AlPdPtY (space group P$\bar{3}$m1) by DFT-r2SCAN => nearest neighbours (Pd–Al) 2.60 Å, nearest neighbours (Pt–Al) 2.61 Å, nearest neighbours (Y–Pt) 2.92 Å
Ba$_6$Rh$_2$Se (space group Pnnm) by DFT-r2SCAN => nearest neighbours (Ba–Rh) 3.06 Å, nearest neighbours (Ba–Se) 3.21 Å
H$_4$KMgNa (space group Cmcm) by DFT-r2SCAN => nearest neighbours (Mg–H) 1.94 Å, nearest neighbours (Na–H) 2.55 Å, nearest neighbours (K–H) 2.58 Å
C$_{22}$H$_{24}$Cd$_2$N$_{10}$O$_{12}$S$_2$ (space group P$\bar{1}$) by r2SCAN+rVV10 => nearest neighbours (C–H) 1.08 Å, nearest neighbours (C–N) 1.15 Å, nearest neighbours (O–N) 1.23 Å, nearest neighbours (C–S) 1.80 Å, nearest neighbours (Cd–N) 2.39 Å